First-principles data

When NbWSe2S2 in P3m1 (superlattice with 2/2 periodicity) is calculated with r²SCAN (remark: doubtful: it includes the strain energy of another functional's geometry), the formation energy is -0.9 eV/atom. We ran GGA-PBEsol on ordered Ga0.5Al0.5Sb in P3m1 and found that its formation energy is -0.1 eV/atom. When PtPdTe2SeS in Pm (2 + 2 superlattice) is calculated with r²SCAN (remark: doubtful: it includes the strain energy of another functional's geometry), the formation energy is -0.3 eV/atom. When HfTiCN in P-6m2 (superlattice with 2/2 periodicity) is calculated with RPBE (remark: doubtful: it includes the strain energy of another functional's geometry), the formation energy is -1.0 eV/atom. When RuCoZnSi in F-43m is calculated with SevenNet-l3i5 (machine-learned potential), the formation energy is -0.3 eV/atom. We ran LAK on In2Ga2P2BiSb in P3m1 (1 + 1 superlattice) (remark: doubtful: it includes the strain energy of another functional's geometry) and found that its formation energy is -0.1 eV/atom. We ran PET-OMat-S (machine-learned potential) on MnFeCo2Pt2Ni2 in P4/mmm (superlattice with 2/2 periodicity) and found that its formation energy is -0.1 eV/atom. When LiAgF2 in P63/mmc is calculated with GGA-PBEsol, the formation energy is -1.9 eV/atom. We ran MS2 on V2CP MAX phase (remark: doubtful: it includes the strain energy of another functional's geometry) and found that its formation energy is -0.7 eV/atom. When ordered Cd0.5Mg0.5Te in I-42d is calculated with GGA-PBE (remark: doubtful: it includes the strain energy of another functional's geometry), the formation energy is -0.6 eV/atom. When Ta2Nb2CN2 in I-4m2 (superlattice with 1/1 periodicity) is calculated with PET-OMat-S (machine-learned potential), the formation energy is -0.8 eV/atom. When ZrTiNbN3 in P3m1 is calculated with GGA-PBE (remark: doubtful: it includes the strain energy of another functional's geometry), the formation energy is -1.4 eV/atom. When Ni6FePt in Fm-3m (superlattice with 1/1 periodicity) is calculated with revPBE (remark: doubtful: it includes the strain energy of another functional's geometry), the formation energy is -0.1 eV/atom. When MoVS2Se2 in P3m1 is calculated with LDA (remark: doubtful: it includes the strain energy of another functional's geometry), the formation energy is -0.9 eV/atom. We ran r²SCAN+rVV10 on a nanosheet of BiSbSeTe2 (remark: doubtful: it includes the strain energy of another functional's geometry) and found that its formation energy is -0.2 eV/atom. We ran SCAN on Nb3Au in Pm-3n (remark: doubtful: it includes the strain energy of another functional's geometry) and found that its formation energy is -0.2 eV/atom.